First-principles data

Compound	Space group	Method	Remark	Highest phonon wavenumber at q = 0 (without LO–TO splitting) [1/cm]
ordered Mg0.5Zn0.5Se	R-3m	GGA-PBEsol	without LO-TO splitting	269